Computed values

When a Fᵢ center in fluorite calcium difluoride (total spin moment of 0 μB in the +1 charge state and 1 μB in the 0 charge state) is calculated with DD-r2SCAN (remark: the spin is unsure; may be a broken-symmetry spin state; one vibration describes it poorly; such values missed their lab check), the effective phonon energy at charge +1, +1/0 configuration coordinate is 26 meV, the Huang–Rhys factor in charge state 0, starting from the geometry of charge state +1 is 130, the effective phonon energy at charge 0, +1/0 configuration coordinate is 25 meV and the free-to-bound emission linewidth at 0 K (electron capture in charge state +1) is 0.57 eV.